DFT results

With RPBE on r²SCAN+rVV10 geometries, we obtain for single W atom on free-standing ML 1H-WSe2 with one empty Se column (remark: not checked against measurements; assumes that the spin changes freely; leaving the opening costs more) a barrier to pass through the sheet from where it lands of 2.12 eV.
Calculations on the elementary step Ru(CH2CHCH2)2* + * → Ru(CH2CHCH2)* + CH2CHCH2* on Ru(0001) with RPBE//rev-vdW-DF2 (remark: this method puts whole depositions too far uphill) yield a reaction energy (each species adsorbed separately) of -0.56 eV.
With G0W0 from r²SCAN + r²SCAN relaxation energies, we obtain for Au at an interstitial site in GaInZnO4 (R3m) (remark: a lower state may be missing; the guest may have taken a host atom's site; spin-orbit coupling matters here, and is left out; less sure for a partly filled d or f shell; an unsure finite-size correction; the host's gap may be too narrow; not converged with the cell's size; not checked against measurements) a transition level above valence band (+3/+1) of 0.93 eV.
Calculations on an O atom (bonded to 2 In and 2 Zn; 3.28 Å from the defect) at interstitial H (charge +1; as a hydroxyl; nearest metals Ga at 2.5 Å, In at 2.5 Å, In at 2.6 Å, Ga at 2.7 Å and In at 2.8 Å) in a-InGaZnO (In:Ga:Zn = 4:2:3) with r²SCAN (remark: such values missed their lab check; a learned potential made the glass) yield a quadrupole coupling C_Q of ¹⁷O of 1.95 MHz and a field-gradient asymmetry η of 0.70.
Calculations on N(CH3)2* on Al/Ni-terminated NiAl(110) precovered with 6.4 O*/nm² (simulation cell of 0.94 nm² in the surface plane) with rev-vdW-DF2 (remark: the search may have missed a lower arrangement of the layer) yield a net Bader charge on the adsorbate of -0.80 e, a work function change on adsorption of -0.69 eV and a highest harmonic wavenumber of the adsorbate of 3057 cm-1.
With optB88-vdW//r²SCAN+rVV10, we obtain for the reaction O-H* + HfCp2Me2 → O-Hf(C5H5)2Me* + CH4 (HfCp2Me2 = bis(cyclopentadienyl)dimethylhafnium) at a full inhibitor layer of butylphosphonic acid (bound by BuPO3H2 + OH* → PC4H10O3* + H2O; 3.4 per nm²), less one molecule per cell, on non-crystalline SiO2 with 4.1 surface OH groups per square nanometer (lateral cell area: 1.45 nm²) (remark: not checked against measurements; a spectator ligand has slipped on or left its metal; one patch of a glass that a learned potential made; the slab has a lower form) a reaction energy (from the separated reactants to the adsorbed products) of -1.25 eV and a reaction energy (from the separated reactants to the separated products) of -1.50 eV.
Calculations on a bilayer of WSSe (S-W-Se from the bottom) on MoSe2 midway between AbA BaB and AbA CbC stacking (sites lettered from the bottom, anions in capitals, strained to a common lattice) with optB86b-vdW (remark: not checked against measurements; sensitive to the choice of valence shells) yield an energy relative to AbA BaB stacking of 21.34 meV per unit cell and an interlayer spacing between the facing atomic planes of 3.246 Å.
With transition-state theory on ωB97M-V//r²SCAN+rVV10, we obtain for the reaction [C6H4N3]* + Hf(NMe2)4 → NMe2* + [C6H4N3]Hf(NMe2)3 (Hf(NMe2)4 = tetrakis(dimethylamido)hafnium) at a full inhibitor layer of benzotriazole (bound by benzotriazole + NH2* → C6H4N3* + NH3; 3.4 per nm²) on a-Si3N4 with an areal density of 4.3 per nm² for NH2 and 4.3 per nm² for NH (cell footprint 1.16 nm², gas pressure set to 10 Pa) (remark: not checked against measurements; from a constrained structure, not a true saddle; its edge-sharing tetrahedra may be unusually reactive; one patch of a glass that a learned potential made; the final products' energy is unknown; the slab has a lower form; with estimated vibrations) a log10 of the net rate per site in s⁻¹, ignoring competing reactions (150 °C) of -32.9, a log10 of the net rate per site in s⁻¹, ignoring competing reactions (250 °C) of -27.9 and a log10 of the net rate per site in s⁻¹, ignoring competing reactions (350 °C) of -24.5.
Calculations on the reaction MoCl5 → MoCl4* + Cl* at a full inhibitor layer of butanoic acid (bound by nPrCOOH + OH* → C4H7O2* + H2O; 4.5 per nm²), less one molecule per cell, on amorphous Al2O3 with 7.2 OH per nm² (1.11 nm² cell, gas at 10 Pa) with transition-state theory on rev-vdW-DF2//r²SCAN+rVV10 (remark: not checked against measurements; no saddle was found; one patch of a glass that a learned potential made; the product can fall back, so it assumes a further step that takes 1 s; the products lie above the transition state; the reference layer relaxed to a lower form; the slab has a lower form; with estimated vibrations) yield a log10 of the net rate per site in s⁻¹, ignoring competing reactions (250 °C) of -14.3, a log10 of the net rate per site in s⁻¹, ignoring competing reactions (400 °C) of -14.2 and a log10 of the net rate per site in s⁻¹, ignoring competing reactions (550 °C) of -14.1.
Calculations on a surface Mo atom (bonded to 10 Mo, and to C of the adsorbate; level with the adsorbate-free surface's top heavy atom; one of 3 alike) beside the adsorbed product of the step SiMe3* → SiMe2* + Me* (earlier: SiMe3(NMe2) dissociates at its bond to NMe2) on clean (110) surface of molybdenum (surface concentration Γ = 0.89 nm⁻²) with r²SCAN on r²SCAN+rVV10 geometries (remark: the product may have lower forms) yield a Bader charge of Mo (ground state) of 0.11 e, a Bader charge of Mo (with the core hole, counting its charge) of -0.32 e and a range of the initial-state Mo 3d5/2 shifts over the like atoms (highest less lowest) of 0.21 eV.
With transition-state theory on rev-vdW-DF2//r²SCAN+rVV10, we obtain for the reaction O-H* + HfI4 → O-HfI3* + HI at a full inhibitor layer of ethanol (bound by EtOH + OH* → C2H5O* + H2O; 5.9 per nm²) on amorphous HfO2 with 6.7 OH per nm² (1.19 nm² cell, gas at 10 Pa) (remark: not checked against measurements; a lower path may exist; an unconfirmed saddle; one patch of a glass that a learned potential made; with estimated vibrations) a log10 of the rate constant of the reaction from the adsorbed state in s⁻¹ (250 °C) of 2.4.
Calculations on an isolated neutral F–In atom pair (lowest-energy spin-unrestricted solution found) with scalar-relativistic r²SCAN yield a net number of unpaired spins (1.1 Å apart) of 0.00, a net number of unpaired spins (1.2 Å apart) of 0.00, a net number of unpaired spins (1.3 Å apart) of 0.00, a net number of unpaired spins (1.4 Å apart) of 0.00, a net number of unpaired spins (1.5 Å apart) of 0.00 and a net number of unpaired spins (1.6 Å apart) of 0.00.
With ωB97X-D3(BJ), we obtain for gaseous Rh(CH2CHCH2)2(C2H5) a dipole moment of 0.19 D.
Calculations on SiH2Cl2 adspecies on the Si termination of C54 TiSi2(111) with detailed balance with unit sticking on optB88-vdW//rev-vdW-DF2 (remark: the same calculation in rev-vdW-DF2 missed its lab check on binding energies; some starts fell apart, so it may be short-lived) yield a log10 of the desorption rate constant in s⁻¹ (200 °C) of 12.0, a log10 of the desorption rate constant in s⁻¹ (300 °C) of 12.7 and a log10 of the desorption rate constant in s⁻¹ (400 °C) of 13.1.
With LC-ωPBE-D3(BJ)/SMD//B3LYP-D4, we obtain for the aqueous cleavage of the Ge-H bond of GeH(SiH3)F-H (a cluster model of SiGe) by F⁻ (3 further explicit waters, etchant at 1 mol/L, associative path) (remark: this method missed its lab check; ωB97M-V's barriers for Ge and SiGe are far above those from measured etch rates) a Gibbs energy barrier at 25 °C (largest rise from the reactants or any minimum reached first) of 147.6 kJ/mol and a log10 of the Eyring rate per bond in s⁻¹ (25 °C, 1 mol/L of etchant) of -13.1.
With r²SCAN, we obtain for an O atom (bonded to 1 In and 3 Zn; 3.92 Å from the defect) at an O vacancy holding two H (charge +2; as one H on metal and a hydroxyl; the missing O was bonded to 1 Ga and 3 Zn; nearest metals Ga at 1.8 Å, Zn at 2.1 Å, Zn at 2.3 Å, Zn at 2.8 Å and Zn at 3.3 Å) in a-InGaZnO (In:Ga:Zn = 1:3:6) (remark: not checked against measurements; a learned potential made the glass; the structure isn't a minimum in HSE06; without the cell's charged background, about 0.2 eV higher per unit of positive charge; with the core hole its sign may differ) an initial-state O 1s binding-energy shift (relative to its element's mean in the defect-free film) of -0.62 eV and an initial-state O 1s binding-energy shift (relative to the same atom without the defect) of 0.05 eV.